DFT results

At the r2SCAN level, Co4Al5Si [P3m1] shows a volume of 13 Å³ per atom.